DFT results

WC predicts that the CaRbCl₃(100) surface (P4/mbm, No. 127) (11.1 Å film) has an ionization potential (IP) of 6.73 eV.
HSE06 gives Bi_{Si} in MoCaSiO₅ (C2/c, No. 15) (1 in 4) (remark: doubtful: the run may have ended in a false, metastable or unconverged electronic or spin state) a substitutional energy of 7.52 eV.